Calculated properties

MACE-MPA-0+D3(BJ) (machine-learned potential) gives BaS3 in P-421m (+1% biaxial strain in the (001) plane) a strain energy E_s of 1.223 meV per atom and an average in-plane normal stress (+ tensile, − compressive) of 0.772 GPa.

GGA-PBEsol predicts that InBiS2 in P2/c has an electronic DOS in a window of about ±0.2 eV centered on the Fermi energy of 0.132 states/eV per atom.

GGA-PBEsol gives MnCdTe2 in P-4m2, no. 115 a volume of 32.1 Å³ per atom.

GGA-PBEsol gives La3Zn2Ga in P4/mmm (+1.5% biaxial strain in the (100) plane) an electronic DOS in a window of about ±0.2 eV centered on the Fermi energy of 1.036 states/eV per atom, a strain energy E_s of 1.984 meV per atom and an average in-plane normal stress (+ tensile, − compressive) of 0.911 GPa.